{"compound": "single Ni atom on unsupported 1H-phase MoS₂ monolayer with a pore left by removing one Mo and its full shell of six S", "method": "rev-vdW-DF2 on r2SCAN+rVV10 geometries", "remark": "the same calculation in r2SCAN+rVV10 missed its lab check; the empty opening is metastable", "binding energy (at its deepest site, against the free atom, positive if bound) [eV]": 5.62, "energy relative to an adatom on the pristine sheet (at its deepest site) [eV]": -2.20}